Calculations on Ba2 Pd1 Rh1 in R3m, no. 160 (+2.25% uniaxial strain along [1-100]) with PET-OMAD-S (machine-learned potential) yield a min. optical phonon freq. at Γ (imag. as negative) of 46.14 1/cm.

With MACE-MPA-0 (machine-learned potential), we obtain for MgSbSe2I in C2/m a min. optical phonon freq. at Γ (imag. as negative) of 37.77 1/cm.

With PET-OMat-S (machine-learned potential), we obtain for Ni1 Ru5 in P-6m2, no. 187 (at 10 GPa) a min. optical phonon freq. at Γ (imag. as negative) of 86.10 1/cm.

With MACE-MPA-0 (machine-learned potential), we obtain for Ag2 S4 Si1 Zn1 in Pc, no. 7 a min. optical phonon freq. at Γ (imag. as negative) of 28.67 1/cm.

With SevenNet-l3i5 (machine-learned potential), we obtain for Mg2LaBiO6 in R-3 a min. optical phonon freq. at Γ (imag. as negative) of 79.64 1/cm.

Calculations on Cu1 Ge3 La3 in Imm2, no. 44 with r²SCAN yield a min. optical phonon freq. at Γ (imag. as negative) of 54.13 1/cm.

With r²SCAN, we obtain for Ba2 Bi2 O2 Te3 in C2/m, no. 12 a min. optical phonon freq. at Γ (imag. as negative) of 46.51 1/cm, an average high-frequency dielectric constant of 10.20 and a n_∞ (orientational average) of 3.194.

With GGA-PBEsol, we obtain for Al1 F5 Mn1 in Immm, no. 71 a min. optical phonon freq. at Γ (imag. as negative) of 36.02 1/cm.

With r²SCAN, we obtain for Cu1 Ga3 Sb2 Se2 in P-4m2, no. 115 a min. optical phonon freq. at Γ (imag. as negative) of 49.81 1/cm.

Calculations on ReIr3 in P63/mmc with PET-OMat-S (machine-learned potential) yield a min. optical phonon freq. at Γ (imag. as negative) of 75.29 1/cm.

With SevenNet-l3i5 (machine-learned potential), we obtain for Hf1 Zr2 in P6/mmm, no. 191 (-1% biaxial strain in the (0001) plane) a min. optical phonon freq. at Γ (imag. as negative) of 27.61 1/cm.

With r²SCAN, we obtain for L12 Fe3Ge (-3% uniaxial strain along [111]) a min. optical phonon freq. at Γ (imag. as negative) of 196.3 1/cm.